ZrPbO4 [P2/c, #13], (11-1) surface, on: cation; DFT (r2SCAN); adsorption energy of NH3 on a metal or metalloid ion: -1.62 eV
ZnPt2Sr3 [Pnma, #62]; DFT (r2SCAN); bulk modulus: 43 GPa
Bi2PtPd [P-3m1, #164]; r2SCAN+rVV10; volume: 22.5 Å³ per atom
columbite-type Nb2MgO6, (110) surface; r2SCAN+rVV10; surface energy: 1.33 J/m²
Ga7Sn8MoF40 [P-1]; DFT (r2SCAN); shear modulus: 19 GPa; Young's modulus: 47 GPa
CuKTe2 [P2_1/c, #14]; r2SCAN+rVV10; formation energy: -0.50 eV per atom
spinel Sc2MgSe4 [Fd-3m, #227]; r2SCAN+rVV10; volume: 24.6 Å³ per atom
AlKSe2 [I4/mcm, #140]; the study of doping limits (r2SCAN, against HSE06's band edges); n-type doping limit below the conduction-band bottom: 1.49 eV; p-type doping limit above the valence-band top: -0.31 eV
K6CdTe4 [P63mc]; r2SCAN+rVV10; bulk modulus: 16 GPa
AlRuY [Pnma, #62]; r2SCAN+rVV10; bulk modulus: 118 GPa
B2 NiSi [Pm-3m]; DFT (r2SCAN); shear modulus: 28 GPa; Young's modulus: 79 GPa [observed: NiSi (Pnma): Young's modulus 132 GPa (average for polycrystalline thin film)]
CsCl-type TmCd [Pm-3m]; DFT (r2SCAN); density: 9.47 g/cm³; energy above competing phases: -68 meV/atom; states at Fermi level: 0.67 per eV per atom